Simulation summary

With r2SCAN+U, we obtain for CuCoScF₇ (space group P-1) (remark: the magnetic order is undecided) a net magnetic moment μ of 0.10 μB/atom.